Calculated properties

[r2SCAN meta-GGA] BeCO3 [C2221]: volume per atom = 9 Å³/atom
[r2SCAN+rVV10] Rb2TiOCl4 [P4mm]: hydrostatic piezoelectric charge coefficient = 8.3 pC/N, minimum principal strain per unit electric field along the polar axis = -7.7 pC/N, largest shear component of the piezoelectric tensor d_ij = 24.0 pC/N, maximum thickness-shear electromechanical coupling coefficient k² = 9.6 %
[r2SCAN+rVV10] AsTe [R-3m]: formation energy per atom = 0.1 eV/atom
[r2SCAN+rVV10] Mg3SbCl3 [Pm-3m]: mass per unit volume = 3.05 g/cm3, E_hull (compound itself excluded from the hull) = 134 meV/atom, cohesive energy per atom = 3.22 eV/atom
[the static χ⁽²⁾, static, by perturbation theory] TlCaCl3 [Pnma]: largest zero-frequency second-harmonic coefficient d for co-polarized fields = 0.00 pm/V, powder-averaged static SHG coefficient = 0.00 pm/V
[DD-RSH-CAM with spin-orbit coupling] matlockite (PbClF): calculated minimum direct energy gap less the fundamental gap with the dielectric-dependent range-separated hybrid DD-RSH-CAM = 0.12 eV
[r2SCAN meta-GGA] Zr2GeSb3 [P-4m2]: magnetization M = 0.0 μ_B/atom
[r2SCAN+rVV10] CeCl2F6 [C2]: calculated E_gap = 0.9 eV
[r2SCAN+rVV10] TaIn2IF6 [P-3]: magnetization M = 0.0 μ_B/atom
[r2SCAN+rVV10] LiScSe2 [I41/amd]: static dielectric constant κ = 24
[r2SCAN with independent particles and HSE06's gap, where absorption reaches 1 per μm] MoRbAsO6 [Ima2]: absorption onset (α = 1 μm⁻¹) = 3.57 eV
[r2SCAN+rVV10] KBe2F5 [P321]: formation energy per atom = -3.5 eV/atom
[r2SCAN meta-GGA] KNO3 [C2/m]: mass per unit volume = 2.15 g/cm3, cohesive energy per atom = 3.88 eV/atom; vs measured: KNO3 (Pnma): cohesive energy = 1804.1 kJ/mol, or 3.7396 eV per atom (enthalpy of atomisation at 298.15 K); KNO3 (saltpeter, Pnma): density = 2.11 g/cm³ (283.8 K)
[r2SCAN, of the electrons alone, at long wavelengths] CuEr3SiS7 [P6_3]: index of refraction = 2.626, optical birefringence = 0.054
[r2SCAN+rVV10] VAg2RbS4 [Ama2]: volume per atom = 25 Å³/atom
[r2SCAN meta-GGA] Zn4Y3RbTe2 [R3m]: magnetization M = 0.0 μ_B/atom